Simulation summary

(1 1 0) Ga5Mg surface (C2/m, monoclinic), 11.0 Å film
functional: DFT-LDA
work function Φ: 4.40 eV

MoTaS2Se2 (P2/m, monoclinic), two-dimensional (2D) nanosheet, 2 layers
functional: r2SCAN meta-GGA
work function Φ: 5.63 eV

Pt2NiCu3 (C2/m), (100) surface, 7.8 Å film
functional: r2SCAN meta-GGA
work function Φ: 4.88 eV

(10-10) Pd6Ca2Sb3 surface (P-62m, hexagonal), 19.7 Å film
functional: DFT (PBEsol)
work function Φ: 3.82 eV

Sc4C2F3, P substituting for C in a sheet, 1 in 8
functional: r2SCAN meta-GGA
remark: doubtful
work function Φ: 3.57 eV

Ni5Pt4, slab model of the (100) surface, about 8 Å thick ({110} on the underlying cubic axes), with Cu for the outermost Ni
functional: r2SCAN meta-GGA
remark: doubtful
work function Φ: 4.87 eV

Ta2Co3Si (P63/mmc), (10-10) surface, 12.5 Å film
functional: r²SCAN+rVV10
work function Φ: 4.64 eV

(1 1 0) In4PtSr surface (Cmcm, orthorhombic), 13.2 Å film
functional: HSE06 hybrid DFT
work function Φ: 3.52 eV

(1 0 0) Al2FeMn surface (I-4m2, tetragonal), 7.2 Å film
functional: HISS
work function Φ: 4.21 eV

(1 0 0) Ru2YGeSi surface (I4mm, tetragonal), 4.2 Å film
functional: HSE06 hybrid DFT
work function Φ: 4.38 eV

(11-20) WNbTa2C4 surface (R3m, rhombohedral), 7.8 Å film
functional: HSE06 hybrid DFT
work function Φ: 4.07 eV

(1 0 0) BiCoZr3 surface (P21/m, monoclinic), 13.5 Å film
functional: AM05
work function Φ: 3.17 eV

(11-20) SnInSb surface (R3m, rhombohedral), 4.2 Å film
functional: r2SCAN meta-GGA
work function Φ: 4.56 eV

(1 1 0) GaGe2Sb surface (I-42d, tetragonal), 6.3 Å film
functional: HSE06 hybrid DFT
remark: doubtful
work function Φ: 4.77 eV

(1 0 0) CoLa4Te2 surface (I4/mmm, tetragonal), 9.7 Å film
functional: r2SCAN meta-GGA
work function Φ: 2.61 eV

(0 1 0) Zn5Rh2La surface (Immm, orthorhombic), 3.7 Å film
functional: HSE06 hybrid DFT
work function Φ: 3.80 eV

(1 0 0) TaP surface (I41md, tetragonal), 8.3 Å film
functional: DFT (PBEsol)
work function Φ: 4.82 eV

(11-20) Pt2ScLaGe2 surface (P-3m1, trigonal), 8.7 Å film
functional: r2SCAN meta-GGA
work function Φ: 4.10 eV

BaRh2In (R-3m), (10-10) surface, 4.0 Å film
functional: r²SCAN+SOC
work function Φ: 3.05 eV

SrSc2In3 (P4/mmm), (101) surface, 13.8 Å film
functional: DFT-LDA
work function Φ: 2.96 eV

(10-10) ScCaSe2 surface (R-3m, rhombohedral), 6.8 Å film
functional: r2SCAN meta-GGA
work function Φ: 3.66 eV

(1 0 0) marcasite-type NiAs2 surface, 4.7 Å film
functional: r²SCAN+rVV10
work function Φ: 4.95 eV

(10-10) AlPt2Y surface (P63/mmc, hexagonal), 7.5 Å film
functional: MVS
work function Φ: 3.59 eV

Ti2RhNiSb2 (R3m), (11-20) surface, 6.3 Å film
functional: r2SCAN meta-GGA
work function Φ: 4.22 eV